r2SCAN predicts that an O atom (bonded to 3 In and 1 Ga; 2.59 Å from the defect) at an O vacancy (charge 0; the missing O was bonded to 2 In, 1 Ga and 1 Zn; nearest metals Zn at 1.8 Å, In at 1.9 Å, In at 2.7 Å, Ga at 3.3 Å and Ga at 3.5 Å) in a-InGaZnO4 (cooling rate 270 K/ps) (remark: not checked against measurements; a learned potential made the glass; includes a lasting rearrangement of the glass; with the core hole its sign may differ) has a ΔEB(O 1s, initial state) with respect to the pristine-film O average of -0.20 eV and an initial-state O 1s core-level binding energy shift relative to the same atom in the defect-free structure of -0.27 eV.